Computed values

Formula & Case & Method & Remark & O K-edge XANES peak height (absolute cross section, peak 1 of 2) [Mb] & X-ray absorption cross-section σ at the 2nd of 2 O K-edge peaks [Mb] \\
\hline
amorphous InGaZnO$_4$ quenched at 270 K/ps & O atom (neighbours Ga at 1.77 Å (which has 4 O), Ga at 1.86 Å (4 O), In at 2.10 Å (5 O); 3.3 Å from the defect) at an O vacancy (charge +2; the missing O was bonded to 1 In and 2 Ga; nearest metals Ga at 2.1 Å, In at 2.2 Å, Ga at 2.4 Å, Zn at 3.0 Å and Ga at 3.0 Å), 1 eV broadening, energy scale calibrated to ZnO's measured peak & r2SCAN with a full core hole & not checked against measurements; a learned potential made the glass; includes a lasting rearrangement of the glass & 1.20 & 0.90 \\